Simulation summary

According to r2SCAN+D3(BJ), Cl in P2<sub>1</sub>/c has a longest distance from Cl to its first shell of neighbours of 2.014 Å.